First-principles data

crystal & system & method & remark & thermochemical threshold energy at 0 K [eV] \\
\hline
electron-attachment-induced cleavage of vapor-phase HfF4(CO) into neutral HfF3(CO) and the atomic fluorine anion & - & B2GP-PLYP-D3(BJ)//ωB97X-D3(BJ) & not checked against measurements & 3.26 \\
polar dissociation of an isolated CoH(CO)3 molecule to Co(CO)3⁺ and H⁻ by electron impact & - & ωB97M-V//ωB97X-D3(BJ) & not checked against measurements; unsure, as CCSD(T) disagrees & 8.32 \\
the gas-phase dissociative ionization e⁻ + ScCl2(SH) → ScCl(SH)⁺ + Cl + 2 e⁻ & - & r²SCAN-D4//ωB97X-D3(BJ) & not checked against measurements & 12.00 \\
gas-phase dissociative ionization e⁻ + ZrCl3(dmp) → ZrCl2(dmp)⁺ + Cl + 2 e⁻ & dmp: 3-dimethylaminopropyl & ωB97M-V//ωB97X-D3(BJ) & not checked against measurements & 10.56 \\
electron-attachment-induced cleavage of vapor-phase SbOCl3 into neutral SbCl3 and the atomic oxygen anion & - & ωB97M-V//ωB97X-D3(BJ) & not checked against measurements; unsure, as CCSD(T) disagrees & 0.71 \\
ion-pair dissociation of gaseous ZrH into Zr⁺ and H⁻ by electron impact & - & B2GP-PLYP-D3(BJ)//ωB97X-D3(BJ) & not checked against measurements; a ground state's spin is unsure; an atom's spin-orbit lowering may be too small & 8.40 \\
the gas-phase dissociative electron attachment e⁻ + Y(OMe) → Y + OCH3⁻ & - & B2GP-PLYP-D3(BJ)//ωB97X-D3(BJ) & not checked against measurements; an atom's spin-orbit lowering may be too small & 3.77 \\
dissociative electron attachment to gas-phase TeO2 yielding TeO⁻ + O & - & r²SCAN-D4//ωB97X-D3(BJ) & not checked against measurements & 2.14 \\
gas-phase dissociative electron attachment e⁻ + SiF3(dmae) → SiF2(dmae) + F⁻ & dmae: 2-dimethylaminoethoxo & B2GP-PLYP-D3(BJ)//ωB97X-D3(BJ) & not checked against measurements & 3.44 \\
gas-phase dissociative ionization e⁻ + GeCl3(OtBu) → GeCl3 + OtBu⁺ (rearranged) + 2 e⁻ & - & ωB97M-V//ωB97X-D3(BJ) & not checked against measurements & 9.50 \\
dissociative (e,2e) reaction of gas-phase ReOF2 leading to neutral ReF2 and the O⁺ ion & - & r²SCAN-D4//ωB97X-D3(BJ) & not checked against measurements & 20.77 \\
gas-phase dissociative ionization e⁻ + SiF(OMe)2 → SiF(OMe)⁺ + OCH3 + 2 e⁻ & - & ωB97M-V//ωB97X-D3(BJ) & not checked against measurements & 12.13 \\
the gas-phase ion-pair formation e⁻ + CH2=NH → H2CN⁺ (rearranged) + H⁻ + e⁻ & parent molecule: methanimine & PBE0-D3(BJ)//ωB97X-D3(BJ) & not checked against measurements & 10.58 \\
gas-phase DEA channel SnF2(NH2)2 + e⁻ → SnF2(NH2) + NH2⁻ & - & ωB97M-V//ωB97X-D3(BJ) & not checked against measurements & 2.42 \\
the gas-phase dissociative ionization e⁻ + MeSH → CH3 + SH⁺ + 2 e⁻ & parent molecule: methanethiol & B2GP-PLYP-D3(BJ)//ωB97X-D3(BJ) & not checked against measurements & 13.31 \\
polar dissociation of an isolated RhCl2Br molecule to RhClBr⁺ and Cl⁻ by electron impact & - & CCSD(T)//ωB97X-D3(BJ) & not checked against measurements; a ground state's spin is unsure & 8.45 \\
gas-phase negative-ion formation process AuH + e⁻ → H⁻ + Au & - & B2GP-PLYP-D3(BJ)//ωB97X-D3(BJ) & not checked against measurements & 2.44 \\
gas-phase dissociative ionization e⁻ + SiI(NMe2) → Si(NMe2) + I⁺ + 2 e⁻ & - & PBE0-D3(BJ)//ωB97X-D3(BJ) & not checked against measurements & 13.40 \\
gas-phase ion-pair formation e⁻ + Ta(NEtMe)3 → Ta(NEtMe)2⁺ (rearranged) + NEtMe⁻ + e⁻ & - & r²SCAN-D4//ωB97X-D3(BJ) & not checked against measurements; a ground state's spin is unsure & 8.27 \\
dissociative (e,2e) reaction of gas-phase AsF5 leading to neutral AsF4 and the F⁺ ion & - & CCSD(T)//ωB97X-D3(BJ) & not checked against measurements & 21.89 \\
the gas-phase dissociative electron attachment e⁻ + Hf(SiMe3)(OMe)3 → Hf(OMe)3⁻ + SiMe3 & - & B2GP-PLYP-D3(BJ)//ωB97X-D3(BJ) & not checked against measurements & 2.50 \\
gas-phase ion-pair formation e⁻ + GeEtCl3 → GeCl3⁻ + C2H5⁺ + e⁻ & - & PBE0-D3(BJ)//ωB97X-D3(BJ) & not checked against measurements & 7.55 \\
gas-phase dissociative electron attachment e⁻ + GaH(NMe2) → GaH⁻ + NMe2 & - & B2GP-PLYP-D3(BJ)//ωB97X-D3(BJ) & not checked against measurements & 1.67 \\
the gas-phase dissociative ionization e⁻ + HfCl3(acac) → HfCl2(acac)⁺ + Cl + 2 e⁻ & acac: acetylacetonato & PBE0-D3(BJ)//ωB97X-D3(BJ) & not checked against measurements & 10.35 \\